DFT results

Task: estimate the r2SCAN result for the (100) surface of CHfZr (space group C2/m).
Answer: surface energy 1.72 J m⁻²